{"compound": "HfRu4Ga3", "space_group": "Pmmm", "method": "r2SCAN", "real relative permittivity (n² − k²) at 633 nm": 7.3, "imaginary part of the dielectric function at 633 nm": 10}
{"compound": "CoRh2Ta", "space_group": "P4/mmm, #123", "method": "r2SCAN", "real relative permittivity (n² − k²) at 633 nm": 19, "imaginary part of the dielectric function at 633 nm": 40}
{"compound": "Mg8Ni2Rh", "space_group": "C2/m, #12", "method": "r2SCAN", "real relative permittivity (n² − k²) at 633 nm": -3.8, "imaginary part of the dielectric function at 633 nm": 17}
{"compound": "Cu5Y4Zr", "space_group": "P4/mmm, #123", "method": "r2SCAN", "real relative permittivity (n² − k²) at 633 nm": -3.3, "imaginary part of the dielectric function at 633 nm": 8.1}